Computed values

Crystal & Case & Functional & Remark & Quadrupole coupling C_Q of ¹¹⁵In [MHz] \\
\hline
amorphous InGaZnO4 of low density (4.75 g/cm³) & In atom (bonded to 5 O; 2.53 Å from the defect) at interstitial H (charge +1; as a hydroxyl; nearest metals In at 2.5 Å, In at 2.5 Å, Zn at 2.6 Å, In at 2.7 Å and In at 2.7 Å) & HSE06 on r2SCAN geometries & such values missed their lab check, which had only other elements; a learned potential made the glass & -186 \\